Computed values

crystal & symmetry & method & volume per atom [Å3/atom] \\
\hline
Cs$_{10}$Cd$_{2}$O$_{7}$ & P$\bar{1}$, no. 2 & PBE & 31.2 \\
NaSbSe$_{2}$ & C2/c, no. 15 & r2SCAN+rVV10 & 26.4 \\